1. third transition structure of aqueous H₃PO₄ cleaving the Si-N bond of Si(CH₃)(NH₂)₂-NHSiH₃ (SiCN cluster model) with H₃O⁺ present, 3 further explicit waters, etchant at 1 mol/L, its parts already together, associative path; at this point: Si-N breaks: B3LYP-D4/C-PCM silicon–nitrogen separation along the bond to the leaving group 3.134 angstrom, abs(ν_imag) 46 1/cm
2. first intermediate in the aqueous cleavage of the Si-N bond of Si(OSiH3)(NH2)2-NHSiH3 (a cluster model of silicon oxynitride) by HF with H3PO4, 3 further explicit waters, etchant at 1 mol/L, its parts already together, associative path; at this point: adduct: B3LYP-D4/C-PCM silicon–nitrogen separation along the bond to the leaving group 1.754 angstrom, new Si–F bond length 1.719 angstrom, angle between the newly formed bond and the leaving-group bond 90 deg
3. the first intermediate in the aqueous cleavage of the Si-N bond of Si(OSiH3)(NH2)2-NHSiH3 (a cluster model of silicon oxynitride) by HO2⁻ (keeping its O-O bond), 3 further explicit waters, etchant at 1 mol/L, associative path; at this point: adduct: B3LYP-D4/C-PCM silicon–nitrogen separation along the bond to the leaving group 1.742 angstrom
4. intermediate 1 for Si-N cleavage of SiF₃-N(SiH₃)₂ (Si3N4 cluster model) by HF in aqueous solution, 1 further explicit water, etchant at 1 mol/L, associative path; at this point: adduct: B3LYP-D4/C-PCM silicon–nitrogen separation along the bond to the leaving group 1.727 angstrom
5. second activated complex formed as water breaks the Si–N bond of Si(NH₂)F₂-N(SiH₃)₂ (a cluster mimicking silicon nitride) with the help of NH₃ in an aqueous medium, 3 further explicit waters, etchant at 1 mol/L, associative path; at this point: 2 H transfers: B3LYP-D4/C-PCM silicon–nitrogen separation along the bond to the leaving group 1.760 angstrom, abs(ν_imag) 594 1/cm
6. third intermediate, H₃PO₄(aq) cleavage of Si-N in Si(NH₂)₂(OH)-NHSiH₃ (Si₃N₄ cluster), 3 further explicit waters, etchant at 1 mol/L, associative path; at this point: adduct: B3LYP-D4/C-PCM silicon–nitrogen separation along the bond to the leaving group 1.763 angstrom
7. first activated complex formed as H₃PO₄ breaks the Si–N bond of Si(OH)₃–NHSiH₃ (a cluster mimicking silicon nitride) in aqueous medium, 6 further explicit waters, etchant at 1 mol/L, associative path; at this point: Si-O forms: B3LYP-D4/C-PCM silicon–nitrogen separation along the bond to the leaving group 1.862 angstrom, abs(ν_imag) 138 1/cm, incipient Si–O bond length 2.364 angstrom, angle between the forming bond and the leaving-group bond 175 deg
8. the first intermediate in the aqueous cleavage of the Si-N bond of SiF3-N(SiH3)2 (a cluster model of silicon nitride) by HF2⁻, 4 further explicit waters, etchant at 1 mol/L, associative path; at this point: adduct: B3LYP-D4/C-PCM silicon–nitrogen separation along the bond to the leaving group 1.729 angstrom
9. second intermediate minimum along the reaction coordinate for Si–N scission by H₃PO₄ in the water-solvated silicon nitride model cluster Si(NH₂)₃-NH₂, 4 further explicit waters, etchant at 1 mol/L, associative path; at this point: adduct: B3LYP-D4/C-PCM silicon–nitrogen separation along the bond to the leaving group 1.759 angstrom, new Si–O bond length 1.663 angstrom, angle between the newly formed bond and the leaving-group bond 115 deg
10. transition state of the gas-phase ligand exchange Mo(N(CH3)2)4 + Si2H6 → MoH(N(CH3)2)3 + CH3N(CH3)SiH2SiH3, triplet pathway, step 1 of 2: ωB97X-D3(BJ) d(Si–N) for the bond formed by the reaction 2.47 angstrom, Mayer bond order of the Si–N bond formed in the reaction 0.20
11. aqueous first transition state for cleaving the Si-N bond of SiF₃-NHCH₃ (a SiCN cluster) by acid hydrolysis involving H₃O⁺, 3 further explicit waters, etchant at 1 mol/L, associative path; at this point: Si-O forms: B3LYP-D4/C-PCM silicon–nitrogen separation along the bond to the leaving group 1.758 angstrom, abs(ν_imag) 41 1/cm, incipient Si–O bond length 3.002 angstrom, angle between the forming bond and the leaving-group bond 64 deg
12. fifth transition state in the aqueous cleavage of the Si-N bond of SiF3-NHCH3 (a cluster model of SiCN) by water (helped by H3PO4), 3 further explicit waters, etchant at 1 mol/L, associative path; at this point: Si-N breaks: B3LYP-D4/C-PCM silicon–nitrogen separation along the bond to the leaving group 2.825 angstrom, abs(ν_imag) 131 1/cm